DFT results

AlAs4B3 [R3m, rhombohedral], uniaxially strained by +3% along [1-100], zero transverse strain | HSE06 hybrid DFT | calculated Eg 0.72 eV
Co2Mg4NiRhSb4 [I222, orthorhombic] | PBEsol+DMFT | calculated Eg 0.00 eV
BaO9Ta7 [P4/mmm, tetragonal] | OFR2 | cell volume per atom 12.7 Å³ per atom
FePt2Ni [P4/mmm], +6.75% shear strain between [110] and [001] | DFT-LDA | N(E) within ~0.2 eV of EF 1.075 states/eV per atom | average vF 2.903 10⁵ m/s | DOS spin polarization near EF -49.48 % | largest local spin magnetic moment μ_spin 2.920 Bohr magnetons | E(ε) − E(0) 25.05 meV per atom | shear stress 9.217 GPa